Formula & Space group & Case & Theory & Result \\
\hline
Ca$_{3}$Pb$_{6}$ThTl$_{2}$ & P$\bar{3}$m1 & - & r2SCAN+rVV10 & volume 30.8 Å³/atom \\
O$_{3}$TlY & P6$_{3}$cm & - & r2SCAN, of the electrons alone, at long wavelengths & birefringence 0.143; refractive index 2.214 \\
CaIn$_{2}$Se$_{4}$ & Cccm & - & HSE06 with spin-orbit coupling where it matters, averaged at 300 K, over all directions & mean hole mass in HSE06 0.68 mₑ \\
Lu$_{2}$S$_{5}$Sc$_{4}$Si & Cmcm & (010) surface plane & r2SCAN & surface energy 0.98 J/m2 \\
As$_{2}$CoFe & Pmn2$_{1}$ & double counting: fixed, bands: r2scan, kelvin: 600, wavelength: 5000 & r2SCAN+DMFT at 600 K with no U on the anions and a fixed double counting & paramagnet's gap in DMFT's optics 0.0 eV; reflectance at 5000 nm by DMFT 72 %; absorption coefficient at 5000 nm by DMFT 15.3 per μm; weight of the conductivity under 0.5 eV by DMFT, as a share of the bands' 96 %; solar absorptance of a flat surface by DMFT 48 %; daylight transmittance of a metal's 10 nm film by DMFT 24 % \\
Bi$_{3}$Na$_{2}$Sn & Pmn2$_{1}$ & - & r2SCAN+rVV10 & volume 30.3 Å³/atom \\
ordered Hf$_{3}$Sn$_{1.5}$Si$_{0.5}$O$_{10}$ & P2/c & gap: G0W0 & MPB, on r2SCAN with the gap of G0W0@r2SCAN & shortest wavelength at which a waveguide's dispersion is anomalous 506 nm \\
lithium niobite (LiNbO$_{2}$) & - & (0001) surface plane & r2SCAN+rVV10 & ionization energy 1.49 eV \\
Ag$_{3}$Au$_{3}$Ge$_{4}$P$_{12}$Si$_{6}$ & R3m & temperature: 900, bands: hse06, carriers: holes, doping: 19 & strained cells' levels (r2SCAN, without spin-orbit coupling) & holes' deformation potential 2.7 eV \\
IrRh$_{3}$Sc$_{4}$ & Im$\bar{3}$m & - & r2SCAN & shear modulus 65 GPa; Young's modulus 172 GPa \\
Cs$_{2}$MgTe$_{2}$ & Cmc2$_{1}$ & - & r2SCAN+rVV10 & hydrostatic piezoelectric coefficient 0.6 pC/N; least principal strain coefficient in a field along the polar axis -11.5 pC/N; largest piezoelectric shear coefficient 23.8 pC/N; largest coupling of a shear thickness vibration 5.8 % \\
CaCeP$_{2}$ & I4$_{1}$/amd & - & the free ion's multiplets & free f ion's effective moment at 300 K 2.6 μB \\